DFT results

IrF6 in Pnma was studied in r²SCAN+rVV10, where its mean local plus induced spin moment per Ir atom equals 3 μ_B.
Within DFT-r2SCAN, BiNiON in P4/nmm, #129 is found to have a dNN(Ni–N) of 1.95 Å and a dNN(Bi–O) of 2.30 Å.
Eu(NO3)(OH)2 in P21, #4 was studied in r²SCAN+rVV10, where its max. atomic-sphere spin moment ms equals 5.96 μ_B and its energy of the lowest competing magnetic order relative to the lowest altermagnetic order equals -0.3 meV per magnetic atom.
Tl2CuCdBr6 in I4/m, #87 was studied in r²SCAN+rVV10, where its dNN(Cu–Br) equals 2.43 Å, its dNN(Cd–Br) equals 2.67 Å and its dNN(Tl–Br) equals 3.40 Å.
Within r²SCAN+rVV10, LuSCl in Pmmn, #59 is found to have a mean Bader charge on lutetium atoms of 2.05 e, a mean Bader charge on sulfur atoms of -1.32 e and a mean Bader charge on chlorine atoms of -0.73 e.
Ba2PdAu7 in P-4m2, #115 was studied in DFT-r2SCAN, where its volume-normalised absorption cross-section of a small spherical particle in water over 400–700 nm equals 23 μm²/μm³ and its volume-normalised absorption cross-section of a small spherical particle in water over 700–1350 nm equals 7.8 μm²/μm³.
Within DFT-r2SCAN, Ti2RhPt6 in C2/m, #12 is found to have a volume-normalised absorption cross-section of a small spherical particle in water over 400–700 nm of 8.3 μm²/μm³ and a volume-normalised absorption cross-section of a small spherical particle in water over 700–1350 nm of 3.0 μm²/μm³.
SrEuCl2F2 in P4mm was studied in DFT-r2SCAN, where its VB1–VB2 splitting in the spin channel of the VBM equals 0.00 eV.
Within DFT-r2SCAN, Y5TiN6 in C2/m, #12 is found to have a Bader volume averaged over Y sites of 12.8 Å3, a Bader volume averaged over Ti sites of 8.8 Å3 and a Bader volume averaged over N sites of 15.2 Å3.
Within r²SCAN+rVV10, C9H13N4NdO9 in P-1, #2 is found to have a hole eff. mass (a direction) of 1.4 mₑ.
Within DFT-r2SCAN, Pd5Pt4Ag in P4/mmm, #123 is found to have a Bader volume averaged over Pd sites of 14.4 Å3, a Bader volume averaged over Pt sites of 16.3 Å3 and a Bader volume averaged over Ag sites of 15.5 Å3.
Within DFT-r2SCAN, ThZnGe2 in I4/mmm, #139 is found to have a λ_dip (reflectance) of 630 nm and a dip reflectivity R_dip of 48 %.